Simulation summary

monoclinic AlRhBr6 in C2, no. 5 by mBEEF (remark: doubtful) => direction-averaged hole mass mh (harmonic mean) 2.933 m_0
FePt in Pmma by HSEsol => DOS near EF (about ±0.4 eV) 0.423 states/eV per atom, maximum local spin moment 3.554 μ_B [expt.: FePt (CuAuI type, P4/mmm): ordered moment 2.8 μB (for Fe, 300 K, atomically ordered)]